Calculations on gaseous Cu(nacnac)(N2) (name: (N,N'-dimethyl-2,4-pentanediiminato)(dinitrogen)copper) with ωB97M-V without VV10//ωB97X-D3(BJ) (remark: not checked against measurements) yield a mean static electronic polarisability of 22.6 Å³.
With ωB97M-V without VV10//ωB97X-D3(BJ), we obtain for gaseous TiCl3(dmp) (name: trichloro(3-dimethylaminopropyl)titanium) (remark: not checked against measurements) a mean static electronic polarisability of 22.1 Å³.
Calculations on gaseous Zr(NMe2)3(SMe) (name: tris(dimethylamido)(methanethiolato)zirconium) with ωB97M-V without VV10//ωB97X-D3(BJ) (remark: not checked against measurements) yield a mean static electronic polarisability of 27.6 Å³.
Calculations on gaseous Cu(MeCp)2 (name: bis(methylcyclopentadienyl)copper) with ωB97M-V without VV10//ωB97X-D3(BJ) (remark: not checked against measurements) yield a mean static electronic polarisability of 26.3 Å³.
With ωB97M-V without VV10//ωB97X-D3(BJ), we obtain for gaseous Se(OiPr)2 (name: diisopropoxoselenium) (remark: not checked against measurements) a mean static electronic polarisability of 16.9 Å³.
Calculations on gaseous LaEt2(OH) (name: diethyl(hydroxo)lanthanum) with ωB97M-V without VV10//ωB97X-D3(BJ) (remark: not checked against measurements) yield a mean static electronic polarisability of 15.8 Å³.
With ωB97M-V without VV10//ωB97X-D3(BJ), we obtain for gaseous Ti(vinyl)(NMe2)3 (name: tris(dimethylamido)(vinyl)titanium) (remark: not checked against measurements) a mean static electronic polarisability of 25.9 Å³.